Relaxed structures from a DFT study of an S vacancy near the interface of amorphous HfO2 on monolayer MoS2

They can include metastable forms and reference structures, such as a clean host or a free molecule. Learned potentials proposed many of the starting structures, and made any amorphous part.

A periodic cell (H8Hf46Mo16O96S31, charge -2), relaxed in r2SCAN+rVV10:
197
Lattice="12.6898 0 0 0 10.9897 0 0 0 19.6023" pbc="T T T"
S 4.443 1.452 1.441
S 1.27 1.444 1.488
S 7.652 1.461 1.468
S 2.919 4.16 1.549
S 6.053 4.202 1.491
S 9.276 4.211 1.518
S 12.432 4.186 1.529
S 1.318 6.921 1.512
S 4.454 6.949 1.538
S 10.834 6.942 1.498
S 7.629 6.972 1.504
S 2.881 9.663 1.458
S 9.227 9.741 1.524
S 12.416 9.707 1.493
S 6.032 9.778 1.548
S 10.826 1.472 1.558
Mo 2.872 0.517 2.945
Mo 6.045 0.72 3.034
Mo 4.58 3.192 3.045
Mo 7.666 3.299 3.039
Mo 1.314 8.766 3.045
Mo 10.833 8.783 3.037
Mo 12.412 0.529 3.08
Mo 9.21 0.57 3.082
Mo 1.317 3.245 3.089
Mo 10.839 3.306 3.106
Mo 2.906 6.005 3.085
Mo 6.058 6.029 3.068
Mo 12.424 6.027 3.072
Mo 9.227 6.053 3.056
Mo 4.44 8.794 3.063
Mo 7.621 8.811 3.052
S 1.383 1.405 4.603
S 2.983 4.099 4.622
S 6.087 4.146 4.63
S 9.226 4.232 4.625
S 12.443 4.211 4.644
S 1.331 6.939 4.632
S 4.485 6.955 4.625
S 7.629 6.979 4.61
S 10.812 6.958 4.595
S 9.221 9.682 4.572
S 12.427 9.666 4.59
S 2.903 9.759 4.601
S 6.005 9.829 4.589
S 7.583 1.529 4.657
S 10.799 1.454 4.661
H 8.972 10.131 6.648
H 11.374 7.443 6.807
H 8.962 3.391 7.127
O 2.497 2.054 7.256
O 11.899 10.683 7.295
O 12.036 2.589 7.386
H 6.282 5.428 7.38
O 12.161 7.517 7.366
O 9.139 10.764 7.361
Hf 10.699 1.202 7.494
O 1.574 4.758 7.622
O 6.682 6.294 7.565
O 3.634 6.606 7.645
O 5.317 3.864 7.801
O 4.294 9.783 7.83
O 8.914 2.826 7.921
O 1.892 9.771 7.981
Hf 3.088 0.509 8.31
O 5.159 1.081 8.259
Hf 1.029 2.849 8.348
Hf 3.579 4.711 8.253
O 11.003 4.989 8.352
Hf 12.646 9.289 8.401
O 7.551 8.961 8.485
Hf 6.583 2.582 8.642
Hf 0.088 5.82 8.555
Hf 3.241 8.21 8.635
Hf 5.969 10.201 8.837
O 1.29 7.496 9.077
O 7.486 0.662 9.247
O 1.035 1.103 9.303
Hf 7.188 7.028 9.26
O 10.427 0.732 9.417
O 9.1 6.424 9.425
O 10.7 8.845 9.42
Hf 9.092 10.056 9.39
O 2.97 3.197 9.595
O 7.46 4.402 9.566
Hf 9.593 4.392 9.601
O 5.285 8.073 9.578
O 0.579 4.255 9.912
O 3.69 5.548 10.152
O 3.163 0.176 10.32
O 12.175 6.541 10.441
O 0.434 9.695 10.364
O 5.944 2.526 10.516
O 11.109 3.188 10.581
O 3.048 8.29 10.768
O 5.782 10.56 10.776
Hf 10.202 7.348 10.938
O 8.431 8.529 10.854
O 8.546 2.64 11.005
O 6.49 6.217 11.103
Hf 1.161 0.512 11.19
Hf 0.866 7.925 11.177
Hf 10.3 1.556 11.301
Hf 4.608 6.96 11.294
O 8.866 10.92 11.311
Hf 7.094 1.053 11.422
Hf 2.925 4.003 11.438
O 10.243 5.334 11.381
Hf 6.835 4.149 11.553
Hf 12.186 4.673 11.63
Hf 4.029 10.178 11.853
O 1.497 5.444 11.965
O 1.783 2.296 12.093
O 11.634 8.254 12.131
O 12.038 0.753 12.187
O 4.871 4.241 12.273
O 5.231 8.595 12.485
O 2.07 10.24 12.493
Hf 8.254 9.288 12.762
O 6.853 2.424 13.039
O 8.196 4.667 13.026
O 9.279 7.386 12.991
O 1.508 7.886 13.037
O 4.542 0.604 13.057
O 3.749 6.545 13.132
O 7.133 10.873 13.187
O 9.804 1.687 13.29
O 12.307 3.581 13.364
O 9.952 9.825 13.517
O 2.775 4.028 13.68
O 12.194 6.153 13.652
Hf 1.786 6.075 13.992
Hf 11.179 0.354 14.131
Hf 1.32 2.595 14.138
Hf 11.057 7.937 14.067
O 6.024 5.947 14.172
Hf 8.534 3.006 14.285
Hf 5.025 7.74 14.332
Hf 4.639 4.467 14.441
Hf 8.057 6.279 14.388
O 7.187 8.307 14.39
Hf 1.608 9.451 14.388
Hf 5.902 0.878 14.463
O 12.256 9.586 14.544
O 1.708 0.539 14.661
O 3.562 9.099 14.841
O 4.782 2.497 15.119
O 10 6.163 15.132
Hf 11.568 4.778 15.171
O 12.441 1.759 15.333
O 0.939 4.567 15.323
O 1.361 7.535 15.381
O 7.53 1.779 15.545
O 10.19 3.267 15.45
O 7.81 4.523 15.498
O 3.444 5.838 15.465
O 5.71 10.295 15.684
O 10.187 0.528 15.8
O 9.929 8.701 15.869
O 2.256 2.595 16.099
O 5.249 7.786 16.346
O 11.991 6.553 16.408
O 7.861 6.916 16.464
O 5.295 4.506 16.57
Hf 7.092 8.872 16.61
O 1.646 9.677 16.64
Hf 1.281 0.719 16.71
Hf 3.914 9.517 16.855
Hf 11.223 2.086 17.032
Hf 4.23 2.467 17.089
O 11.83 4.089 17.149
Hf 10.175 7.111 17.113
O 8.087 10.518 17.132
O 3.345 0.531 17.277
Hf 1.225 3.989 17.294
Hf 7.214 5.058 17.329
Hf 0.829 7.735 17.254
O 12.079 0.117 17.384
Hf 3.813 5.997 17.446
Hf 10.262 10.185 17.358
Hf 7.738 1.531 17.528
O 1.627 5.929 17.831
O 3.063 7.915 17.777
O 5.796 1.6 17.888
O 11.603 8.47 17.92
O 0.534 2.212 17.988
O 3.249 4.012 18.02
O 7.873 3.422 18.101
O 5.667 9.34 18.143
O 9.757 1.245 18.178
O 9.166 5.662 18.217
O 8.943 8.508 18.24
O 5.681 6.063 18.485
H 9.525 4.93 18.736
H 5.865 10.015 18.807
H 5.824 6.72 19.179
H 8.814 8.361 19.185

A periodic cell (H8Hf46Mo16O96S31, charge -1, net moment 1 μB), relaxed in r2SCAN+rVV10:
197
Lattice="12.6898 0 0 0 10.9897 0 0 0 19.6023" pbc="T T T"
S 7.784 1.358 1.423
S 10.995 1.363 1.509
S 6.172 4.121 1.486
S 9.391 4.087 1.482
S 12.577 4.094 1.54
S 7.769 6.848 1.5
S 10.983 6.829 1.49
S 6.188 9.646 1.549
S 9.409 9.599 1.466
S 12.594 9.607 1.517
S 1.469 1.355 1.57
S 4.62 1.351 1.55
S 3.027 4.113 1.589
S 1.47 6.857 1.555
S 4.596 6.894 1.593
S 3.059 9.625 1.575
Mo 9.338 0.425 2.964
Mo 7.744 3.167 2.967
Mo 9.366 5.926 3.034
Mo 7.797 8.697 3.041
Mo 10.983 8.673 3.034
Mo 12.546 0.431 3.093
Mo 3.049 0.45 3.142
Mo 6.278 0.504 3.06
Mo 1.448 3.185 3.135
Mo 4.639 3.189 3.104
Mo 10.956 3.186 3.074
Mo 3.041 5.947 3.139
Mo 6.209 5.934 3.083
Mo 12.556 5.933 3.085
Mo 1.464 8.687 3.105
Mo 4.639 8.717 3.138
S 10.837 1.341 4.608
S 6.26 4.05 4.625
S 9.309 4.05 4.579
S 12.522 4.113 4.649
S 10.928 6.843 4.593
S 7.808 6.864 4.604
S 9.363 9.624 4.55
S 12.542 9.578 4.619
S 6.296 9.682 4.646
S 1.414 1.341 4.67
S 4.719 1.377 4.666
S 3.059 4.102 4.69
S 1.439 6.855 4.672
S 4.66 6.858 4.679
S 3.04 9.603 4.692
H 8.965 10.144 6.644
H 11.3 7.464 6.877
H 8.952 3.426 7.124
O 2.472 2.081 7.246
O 11.863 10.683 7.269
O 9.095 10.807 7.335
O 12.023 2.594 7.351
H 6.258 5.457 7.392
O 12.13 7.539 7.366
Hf 10.68 1.212 7.494
O 6.668 6.325 7.547
O 1.552 4.782 7.61
O 3.606 6.638 7.628
O 5.294 3.895 7.784
O 4.275 9.816 7.821
O 8.886 2.84 7.9
O 1.873 9.802 7.968
Hf 3.068 0.542 8.316
O 5.136 1.111 8.263
Hf 1 2.874 8.344
Hf 3.557 4.74 8.252
O 10.987 5.005 8.344
Hf 12.628 9.312 8.401
O 7.529 8.99 8.476
Hf 6.559 2.614 8.647
Hf 0.068 5.844 8.557
Hf 3.222 8.239 8.632
Hf 5.947 10.23 8.841
O 1.268 7.528 9.066
O 7.464 0.693 9.241
O 1.011 1.128 9.295
Hf 7.167 7.056 9.254
O 10.415 0.751 9.408
O 9.081 6.45 9.415
O 10.675 8.872 9.408
Hf 9.067 10.082 9.384
O 2.949 3.221 9.584
O 7.437 4.433 9.557
Hf 9.572 4.417 9.6
O 5.262 8.101 9.572
O 0.562 4.28 9.907
O 3.667 5.577 10.144
O 3.139 0.201 10.32
O 12.155 6.566 10.437
O 0.413 9.722 10.359
O 5.919 2.559 10.516
O 11.091 3.213 10.574
O 3.026 8.314 10.765
O 8.409 8.558 10.843
O 5.761 10.59 10.777
Hf 10.18 7.375 10.931
O 8.527 2.671 10.994
O 6.47 6.247 11.096
Hf 1.137 0.54 11.188
Hf 0.846 7.95 11.174
Hf 10.279 1.583 11.298
Hf 4.585 6.985 11.296
O 8.846 10.949 11.301
Hf 7.074 1.084 11.418
Hf 2.9 4.028 11.431
O 10.221 5.359 11.373
Hf 6.813 4.183 11.55
Hf 12.165 4.698 11.629
Hf 4.007 10.205 11.854
O 1.476 5.472 11.959
O 1.759 2.324 12.088
O 11.61 8.283 12.123
O 12.015 0.78 12.184
O 4.848 4.282 12.268
O 5.212 8.622 12.482
O 2.045 10.268 12.49
Hf 8.231 9.319 12.754
O 6.832 2.457 13.033
O 8.172 4.698 13.024
O 9.254 7.416 12.983
O 1.481 7.914 13.034
O 4.516 0.638 13.052
O 3.728 6.578 13.137
O 7.115 10.906 13.18
O 9.781 1.719 13.284
O 12.285 3.607 13.362
O 9.929 9.857 13.509
O 12.171 6.179 13.647
O 2.753 4.056 13.674
Hf 1.762 6.102 13.988
Hf 11.155 0.384 14.127
Hf 1.3 2.622 14.136
Hf 11.033 7.967 14.057
O 6 5.981 14.18
Hf 8.512 3.038 14.281
Hf 5.007 7.778 14.333
Hf 4.615 4.498 14.436
Hf 8.035 6.31 14.383
O 7.167 8.342 14.388
Hf 1.58 9.48 14.383
Hf 5.88 0.911 14.452
O 12.23 9.616 14.542
O 1.688 0.567 14.661
O 3.534 9.123 14.835
O 4.762 2.53 15.118
O 9.977 6.193 15.125
Hf 11.546 4.807 15.168
O 12.422 1.787 15.336
O 0.916 4.594 15.32
O 1.338 7.562 15.379
O 7.503 1.817 15.544
O 10.168 3.296 15.451
O 7.788 4.553 15.498
O 3.415 5.86 15.468
O 5.685 10.322 15.661
O 10.162 0.561 15.798
O 9.902 8.735 15.861
O 2.238 2.624 16.1
O 11.965 6.581 16.406
O 5.226 7.824 16.359
O 7.832 6.948 16.457
O 5.266 4.532 16.58
Hf 7.066 8.912 16.596
O 1.617 9.704 16.64
Hf 1.256 0.747 16.71
Hf 3.88 9.544 16.845
Hf 11.202 2.115 17.032
Hf 4.209 2.496 17.085
Hf 10.144 7.139 17.101
O 8.056 10.56 17.136
O 11.81 4.115 17.151
Hf 0.797 7.762 17.246
O 3.321 0.559 17.281
Hf 1.201 4.015 17.291
Hf 7.185 5.093 17.321
Hf 10.232 10.214 17.347
O 12.051 0.147 17.391
Hf 3.784 6.024 17.442
Hf 7.719 1.575 17.524
O 1.6 5.958 17.837
O 3.042 7.945 17.791
O 5.769 1.607 17.904
O 11.566 8.498 17.923
O 0.52 2.239 18
O 3.225 4.035 18.035
O 7.821 3.461 18.123
O 5.631 9.456 18.137
O 9.73 1.291 18.179
O 9.147 5.685 18.211
O 8.892 8.532 18.215
O 5.654 6.102 18.493
H 5.824 10.296 18.576
H 9.515 4.933 18.692
H 5.806 6.822 19.117
H 8.768 8.401 19.163

A periodic cell (H8Hf46Mo16O96S31), relaxed in r2SCAN+rVV10:
197
Lattice="12.6898 0 0 0 10.9897 0 0 0 19.6023" pbc="T T T"
S 7.776 1.335 1.435
S 4.624 1.32 1.545
S 10.982 1.322 1.507
S 6.215 4.085 1.509
S 9.377 4.07 1.483
S 12.589 4.071 1.535
S 7.78 6.834 1.513
S 10.987 6.819 1.496
S 6.191 9.611 1.544
S 9.413 9.618 1.493
S 12.598 9.581 1.52
S 1.473 1.326 1.566
S 3.049 4.082 1.592
S 1.483 6.828 1.557
S 4.612 6.856 1.601
S 3.066 9.59 1.575
Mo 9.331 0.462 3.001
Mo 7.803 3.116 3
Mo 9.377 5.91 3.045
Mo 10.992 8.663 3.045
Mo 3.053 0.419 3.141
Mo 12.551 0.407 3.096
Mo 6.266 0.458 3.052
Mo 1.46 3.154 3.131
Mo 4.664 3.152 3.107
Mo 10.958 3.16 3.063
Mo 3.054 5.915 3.144
Mo 6.229 5.91 3.098
Mo 12.563 5.911 3.084
Mo 1.471 8.659 3.107
Mo 4.646 8.682 3.144
Mo 7.805 8.69 3.052
S 10.863 1.34 4.615
S 6.288 4.016 4.626
S 9.348 4.033 4.593
S 12.532 4.086 4.642
S 10.943 6.826 4.599
S 7.823 6.854 4.618
S 9.374 9.627 4.556
S 12.556 9.557 4.629
S 6.292 9.653 4.65
S 1.422 1.315 4.672
S 4.719 1.339 4.662
S 3.074 4.067 4.69
S 1.447 6.825 4.674
S 4.669 6.826 4.689
S 3.044 9.572 4.695
H 8.968 10.15 6.667
H 11.208 7.466 6.993
H 8.981 3.434 7.143
O 2.462 2.075 7.223
O 12.026 2.595 7.327
O 11.846 10.681 7.251
O 9.089 10.833 7.336
H 6.258 5.46 7.412
O 12.094 7.543 7.37
Hf 10.681 1.22 7.533
O 6.676 6.331 7.534
O 1.552 4.79 7.597
O 3.602 6.65 7.614
O 5.292 3.905 7.77
O 4.271 9.825 7.811
O 8.902 2.836 7.906
O 1.866 9.811 7.953
Hf 3.062 0.548 8.314
O 5.131 1.119 8.255
Hf 1 2.881 8.333
Hf 3.556 4.753 8.252
O 10.979 5.011 8.335
Hf 12.621 9.319 8.399
O 7.527 9.002 8.468
Hf 0.063 5.848 8.557
Hf 3.217 8.248 8.625
Hf 6.552 2.62 8.65
Hf 5.941 10.238 8.841
O 1.259 7.54 9.048
O 7.46 0.703 9.242
Hf 7.165 7.066 9.25
O 1.002 1.136 9.286
O 10.431 0.743 9.431
O 9.078 6.459 9.413
O 10.666 8.877 9.402
Hf 9.059 10.088 9.396
O 7.436 4.435 9.549
O 2.941 3.225 9.57
Hf 9.57 4.426 9.604
O 5.259 8.111 9.563
O 0.552 4.285 9.894
O 3.666 5.582 10.139
O 3.13 0.207 10.315
O 12.155 6.573 10.435
O 0.405 9.731 10.352
O 5.91 2.568 10.514
O 11.087 3.217 10.572
O 3.02 8.318 10.756
O 8.404 8.567 10.841
O 5.753 10.6 10.775
Hf 10.177 7.381 10.932
O 8.522 2.68 11
O 6.465 6.254 11.087
Hf 1.128 0.548 11.183
Hf 0.842 7.961 11.169
Hf 10.275 1.594 11.313
Hf 4.58 6.995 11.292
O 8.84 10.959 11.306
Hf 7.067 1.093 11.42
Hf 2.902 4.026 11.428
O 10.221 5.366 11.372
Hf 6.81 4.192 11.548
Hf 12.165 4.702 11.628
Hf 4 10.215 11.853
O 1.478 5.467 11.952
O 1.754 2.331 12.081
O 11.607 8.292 12.121
O 12.013 0.787 12.193
O 4.846 4.289 12.266
O 5.204 8.629 12.479
O 2.036 10.273 12.484
Hf 8.229 9.328 12.755
O 4.508 0.65 13.047
O 6.825 2.466 13.033
O 8.167 4.709 13.023
O 9.25 7.424 12.98
O 1.477 7.917 13.028
O 3.726 6.584 13.134
O 7.107 10.912 13.178
O 9.778 1.723 13.294
O 12.28 3.609 13.36
O 9.927 9.863 13.514
O 12.167 6.182 13.637
O 2.753 4.057 13.67
Hf 1.762 6.105 13.981
Hf 11.154 0.387 14.134
Hf 1.298 2.626 14.133
Hf 11.033 7.971 14.053
O 5.996 5.987 14.183
Hf 8.51 3.049 14.277
Hf 5.003 7.783 14.329
Hf 5.873 0.92 14.446
Hf 4.614 4.501 14.432
Hf 8.031 6.319 14.382
O 7.163 8.352 14.387
Hf 1.578 9.485 14.378
O 12.228 9.617 14.55
O 1.684 0.572 14.661
O 3.534 9.135 14.83
O 4.762 2.538 15.124
O 9.972 6.201 15.122
Hf 11.544 4.813 15.161
O 12.421 1.793 15.341
O 0.913 4.597 15.315
O 1.349 7.566 15.373
O 7.5 1.824 15.536
O 10.163 3.304 15.454
O 7.787 4.561 15.501
O 3.414 5.86 15.466
O 5.686 10.336 15.664
O 10.158 0.57 15.807
O 9.89 8.748 15.869
O 2.239 2.629 16.101
O 11.963 6.598 16.387
O 5.225 7.834 16.358
O 7.827 6.96 16.462
O 5.265 4.537 16.592
Hf 7.066 8.928 16.583
O 1.618 9.709 16.639
Hf 1.255 0.753 16.71
Hf 3.876 9.549 16.841
Hf 11.201 2.125 17.031
Hf 4.208 2.5 17.088
Hf 10.143 7.146 17.094
O 11.807 4.129 17.152
Hf 0.797 7.768 17.235
O 8.055 10.567 17.16
O 3.319 0.565 17.289
Hf 1.199 4.022 17.285
Hf 7.178 5.104 17.318
O 12.049 0.155 17.402
Hf 3.781 6.027 17.436
Hf 10.233 10.22 17.351
Hf 7.723 1.589 17.508
O 1.596 5.965 17.837
O 3.045 7.951 17.797
O 5.774 1.612 17.914
O 11.57 8.499 17.927
O 0.518 2.249 18.006
O 3.223 4.04 18.043
O 7.811 3.474 18.138
O 5.63 9.473 18.138
O 9.727 1.312 18.191
O 9.15 5.693 18.217
O 8.903 8.535 18.233
O 5.652 6.131 18.504
H 5.824 10.343 18.521
H 9.528 4.902 18.619
H 5.81 6.941 19.004
H 8.771 8.353 19.169

A periodic cell (H8Hf46Mo16O96S31, charge -1, net moment 1 μB), relaxed in HSE06+D3(BJ):
197
Lattice="12.6898 0 0 0 10.9897 0 0 0 19.6023" pbc="T T T"
S 1.225 1.365 1.511
S 4.412 1.355 1.493
S 7.614 1.369 1.487
S 2.848 4.101 1.542
S 5.982 4.105 1.516
S 9.202 4.116 1.549
S 12.364 4.114 1.549
S 1.265 6.857 1.538
S 7.584 6.865 1.535
S 10.778 6.861 1.532
S 2.846 9.609 1.507
S 6.002 9.609 1.534
S 12.372 9.627 1.532
S 10.78 1.382 1.579
S 4.405 6.87 1.567
S 9.182 9.635 1.565
Mo 2.816 0.485 3.003
Mo 6.024 0.497 2.998
Mo 4.426 3.14 3.035
Mo 7.581 3.196 3.046
Mo 9.167 0.475 3.084
Mo 12.367 0.452 3.093
Mo 1.266 3.186 3.082
Mo 10.78 3.216 3.103
Mo 2.845 5.931 3.086
Mo 6.001 5.935 3.071
Mo 9.174 5.956 3.068
Mo 12.369 5.952 3.075
Mo 1.268 8.696 3.059
Mo 4.421 8.714 3.079
Mo 7.578 8.696 3.068
Mo 10.788 8.696 3.058
S 1.302 1.365 4.607
S 7.524 1.398 4.604
S 10.753 1.371 4.634
S 2.884 4.044 4.611
S 5.984 4.052 4.586
S 9.157 4.127 4.605
S 12.38 4.134 4.617
S 1.273 6.864 4.614
S 4.43 6.866 4.61
S 7.58 6.866 4.604
S 10.763 6.867 4.592
S 9.177 9.593 4.571
S 12.382 9.59 4.589
S 2.857 9.677 4.586
S 5.985 9.688 4.592
H 9.015 10.136 6.651
H 11.344 7.45 6.856
H 8.992 3.409 7.118
O 2.496 2.053 7.233
O 12.166 7.534 7.348
O 11.909 10.688 7.271
O 9.161 10.78 7.35
O 12.055 2.59 7.357
H 6.297 5.445 7.438
Hf 10.723 1.208 7.509
O 1.599 4.778 7.62
O 6.72 6.306 7.571
O 3.638 6.631 7.66
O 5.332 3.9 7.812
O 4.306 9.813 7.827
O 8.938 2.835 7.897
O 1.905 9.795 7.962
Hf 3.095 0.531 8.308
O 5.174 1.105 8.253
Hf 1.044 2.87 8.331
Hf 3.597 4.742 8.287
O 11.013 5.027 8.335
Hf 12.659 9.305 8.392
O 7.562 8.996 8.487
Hf 0.102 5.84 8.555
Hf 3.249 8.245 8.628
Hf 6.595 2.607 8.652
Hf 5.98 10.236 8.838
O 1.29 7.535 9.061
O 7.5 0.684 9.245
O 1.064 1.133 9.299
Hf 7.207 7.069 9.262
O 10.453 0.737 9.418
O 9.107 6.44 9.434
O 10.715 8.856 9.405
Hf 9.111 10.072 9.39
O 2.966 3.227 9.595
O 7.496 4.39 9.569
Hf 9.621 4.416 9.595
O 5.301 8.099 9.572
O 0.556 4.271 9.879
O 3.724 5.547 10.181
O 3.177 0.187 10.317
O 0.447 9.726 10.349
O 12.212 6.559 10.445
O 5.965 2.546 10.522
O 11.112 3.206 10.582
O 3.063 8.301 10.747
O 5.798 10.58 10.772
Hf 10.23 7.361 10.929
O 8.463 8.548 10.85
O 8.563 2.646 11.024
O 6.498 6.227 11.08
Hf 1.185 0.534 11.184
Hf 0.883 7.964 11.169
Hf 10.317 1.573 11.305
Hf 4.626 6.992 11.286
O 8.887 10.936 11.305
Hf 7.116 1.07 11.421
O 10.276 5.355 11.367
Hf 2.978 3.998 11.464
Hf 6.865 4.162 11.557
Hf 12.215 4.684 11.622
Hf 4.053 10.209 11.855
O 1.528 5.41 11.966
O 1.819 2.304 12.098
O 11.657 8.272 12.118
O 12.061 0.778 12.18
O 4.915 4.237 12.299
O 5.23 8.613 12.485
O 2.088 10.248 12.478
Hf 8.291 9.311 12.758
O 4.573 0.64 13.041
O 6.89 2.436 13.041
O 8.216 4.691 13.035
O 9.305 7.411 12.988
O 1.541 7.888 13.019
O 3.788 6.545 13.129
O 7.156 10.884 13.171
O 9.837 1.707 13.29
O 12.341 3.599 13.358
O 9.983 9.846 13.513
O 2.814 4.035 13.686
O 12.225 6.171 13.655
Hf 1.813 6.082 13.979
Hf 11.084 7.961 14.049
Hf 11.213 0.373 14.12
Hf 1.349 2.61 14.134
O 6.057 5.973 14.189
Hf 8.572 3.033 14.28
Hf 5.051 7.756 14.327
Hf 5.935 0.909 14.44
Hf 4.671 4.491 14.446
Hf 8.091 6.304 14.397
O 7.214 8.328 14.383
Hf 1.631 9.458 14.373
O 12.287 9.607 14.516
O 1.73 0.544 14.656
O 3.583 9.105 14.828
O 4.823 2.519 15.131
O 10.04 6.199 15.132
Hf 11.604 4.801 15.17
O 12.476 1.77 15.327
O 0.972 4.572 15.314
O 10.226 3.292 15.441
O 1.368 7.547 15.364
O 7.563 1.805 15.534
O 7.854 4.554 15.507
O 3.47 5.857 15.464
O 5.738 10.314 15.645
O 10.225 0.547 15.793
O 10.002 8.72 15.866
O 2.291 2.598 16.093
O 12.027 6.529 16.446
O 5.27 7.823 16.352
O 7.885 6.962 16.474
O 5.322 4.535 16.577
Hf 7.092 8.919 16.581
O 1.676 9.684 16.627
Hf 1.314 0.728 16.699
Hf 3.921 9.519 16.836
Hf 11.264 2.094 17.02
Hf 4.263 2.461 17.089
O 11.873 4.08 17.143
Hf 10.221 7.134 17.116
O 8.115 10.534 17.138
Hf 0.865 7.732 17.242
O 3.37 0.539 17.277
Hf 1.259 3.99 17.282
Hf 7.241 5.089 17.327
Hf 10.302 10.201 17.336
O 12.11 0.137 17.389
Hf 3.836 5.997 17.442
Hf 7.781 1.561 17.506
O 1.674 5.926 17.836
O 3.087 7.922 17.778
O 5.833 1.58 17.892
O 11.667 8.478 17.916
O 0.582 2.217 17.987
O 3.284 4.005 18.02
O 7.859 3.446 18.116
O 5.672 9.472 18.117
O 9.782 1.278 18.165
O 9.201 5.673 18.212
O 9.039 8.543 18.255
O 5.699 6.078 18.504
H 5.849 10.327 18.524
H 9.563 4.916 18.678
H 5.853 6.747 19.175
H 8.943 8.467 19.207
